formula  symmetry  case  theory  remark  A_iso(¹¹⁵In) [MHz]  axial hyperfine parameter b for indium-115 (with A∥ = a + 2b) [MHz]
bixbyite indium oxide  -  defect pair of an indium vacancy and magnesium at the indium position, charge -1, spin 1/2, on the In site with 6 O at a mean 2.18 Å and the In site with 6 O at a mean 2.19 Å, about C1 symmetry, nucleus: In with 6 O at 2.14 to 2.42 Å, 3.28 Å from the atom with the most spin  HSE06  the isotropic part lacks core polarization  -30.6  0.64
InGaZnO4  P2/m  vacancy of Zn, Ga and Zn ordered in rows, charge -1, spin 1/2, about Cs symmetry, nucleus: In with 6 O at 2.14 to 2.21 Å, 3.98 Å from the atom with the most spin  HSE06  this charge is never the stable one; the isotropic part lacks core polarization  -14.0  -0.23